Computed values

r²SCAN+U predicts that BiCoSbO6 (P42nm) has a cell volume per atom of 12.0 Å3/atom.
r2SCAN gives LaFe2Al5 (Immm) a cell volume per atom of 17.6 Å3/atom.
r2SCAN gives LaPd6Au5 (Immm) a cell volume per atom of 17.3 Å3/atom.
r2SCAN predicts that Tb2Os3Si5 (P4/mnc) has a cell volume per atom of 16.2 Å3/atom.
r²SCAN+rVV10 gives C13H13NO6 (P-1) a cell volume per atom of 9.2 Å3/atom.
r2SCAN gives AgCuCd2F8 (P-1) a cell volume per atom of 12.9 Å3/atom.
r2SCAN predicts that FeIr5Al4 (P4/mmm) has a cell volume per atom of 13.4 Å3/atom.
r2SCAN predicts that Sc2Ti3Ge4 (P21/c) has a cell volume per atom of 17.3 Å3/atom.